Within B3LYP-D4/C-PCM, the intermediate in the aqueous cleavage of the Si-O bond of Si(OCH3)2(CH2CH2CH3)-OCH3 by OH⁻ (3 further explicit waters, etchant at 1 mol/L, associative path; at this point: adduct) is found to have a r(Si–O_leaving) of 1.831 angstrom. the first intermediate in the aqueous cleavage of the Si-O bond of Si(OH)3-OSi(OH)F2 (a cluster model of SiO2) by HF with H3O⁺ (3 further explicit waters, etchant at 1 mol/L, its parts already together, associative path; at this point: adduct) was studied in B3LYP-D4/C-PCM, where its r(Si–O_leaving) equals 1.659 angstrom, its Si–F bond distance (new bond) equals 1.688 angstrom and its angle θ between the newly formed bond and the bond to the leaving group (LG) equals 94 deg.